Crystal & Symmetry & Case & Functional & Remark & Result \\
\hline
hydroxylated monoclinic HfO2(-111), with 2.3 terminal OH and 2.3 bridging OH per nm² & - & band of the symmetric Hf-O stretch of OH bonded to two Hf (mixed with the bend of OH bonded to two Hf; one mode per cell) at the reacting site after the step OH* + MeSO3H → O3SMe* + H2O, 1.3 nm² cell & rev-vdW-DF2 & the product may have lower forms & average length of the bonds undergoing the stretching vibration 2.146 angstrom \\
α-quartz SiO$_{2}$ & - & Mg substituting for Si complexed with P substituting for Si, net spin moment: 1 μB for charge 0, 0 μB for charge -1 & HSE06 + one-dimensional multiphonon theory & other routes probably dominate; such values missed their lab check badly, and real capture can be far faster & direct NMP hole capture cross section, 300 K, charge state -1 3.8e-18 cm²; direct NMP hole capture cross section, 150 K, charge state -1 5.6e-18 cm²; direct NMP hole capture cross section, 450 K, charge state -1 4.1e-18 cm²; direct multiphonon rate coefficient for hole capture at room temperature into the defect with initial charge q = -1 2.1e-11 cm³/s; E$_{a}$ of the hole-capture cross-section σ$_{p}$(T) around 300 K (initial charge state q = -1) 0.00 eV \\
alpha-Al2O3 & R-3c & C on Al's site next to Mg on Al's site, charge +1, spin 1/2, about C1 symmetry, nucleus: C with 3 O at 1.29 to 1.30 Å, part of the defect, 2.85 Å from the atom with the most spin & r2SCAN on HSE06 geometries & - & atomic spin population (Voronoi partitioning) 0.000 electrons \\
clean Mo(110) & - & band of the umbrella of CH3 bonded to three Mo (one mode per cell) at the reacting site after the step Pt(MeCp)Me3 → Pt(MeCp)Me2* + Me*, cell area 1.1 nm² & r2SCAN+rVV10 & such values missed their lab check in r2SCAN+rVV10; other bonds also changed, which the equation doesn't show; the product may have lower forms & ν̃_harm 1292 cm^-1; harmonic wavenumber after deuteration (H → D) 961 cm^-1 \\
clean β-Si$_{3}$N$_{4}$(0001) surface & - & band of the symmetric C-H stretch of CH3 bonded to N (one mode per cell) at the reacting site after the step SiMe3(NMe2) → SiMe3* + NMe2*, cell area 1.5 nm² & rev-vdW-DF2 & the product may have lower forms & average length of the bonds undergoing the stretching vibration 1.107 angstrom \\
HCOOH* → HCOO* + H*, Ru(10$\bar{1}$5), 1.2 chd nm⁻² precoverage & - & 1.69 nm² cell, chd: 1,3-cyclohexadiene & harmonic transition-state theory on optB88-vdW//rev-vdW-DF2 & the same calculation in rev-vdW-DF2 missed its lab check on clean surfaces' barriers; any barrier to entering the layer is left out & log10(s$_{r}$) at 300 °C, with s$_{r}$ the reactive sticking coefficient without blocking by the layer 0.0 \\
reaction Rh(C2H4)2(acac)* → Rh(CH3C(O)CHC(CH2)O)(C2H4)2* + H* on Rh(111) precovered with 1.3 acac per nm² & - & 1.57 nm² cell, acac: acetylacetonate & harmonic transition-state theory on r2SCAN+rVV10//rev-vdW-DF2 & the same calculation in rev-vdW-DF2 missed its lab check on clean surfaces' barriers; any barrier to entering the layer is left out; the slab's lower magnetic state isn't used; may be too fast, as any rise to the separated fragments isn't counted & log10(s$_{r}$) at 300 °C, with s$_{r}$ the reactive sticking coefficient without blocking by the layer 0.0 \\
Si(100)-(2×1), with one Br on each dimer atom & - & one impact of a neutral 50 eV Ar atom, incident at 55° from the normal, on a line that passes 1.80 Å from Br 2.1 Å above the top and 1.84 Å from Br 2.1 Å above the top, slab at 0 K, at the moment of the greatest force on the projectile & r2SCAN+rVV10 on r2SCAN geometries & not checked against measurements; one trajectory, not a mean & PE vs. resting slab + distant projectile 22.12 eV \\
reaction Ni(EtCp)2* → Ni(cyclo[C(CHCH3)CHCHCHCH])(EtCp)* + H* on Ni/Si-terminated NiSi(111) precovered with 5.2 Cl per nm² & - & surface cell area 1.54 nm² & optB88-vdW//rev-vdW-DF2 & the same calculation in rev-vdW-DF2 missed its lab check on clean surfaces' barriers; the layer rearranges into a higher form than its reference, and a lower one may exist; the search may have missed a lower arrangement of the layer & energy barrier for the surface reaction from the adsorbed initial state 0.81 eV; change in transition-state energy from the clean surface, with both energies relative to the gas 0.52 eV \\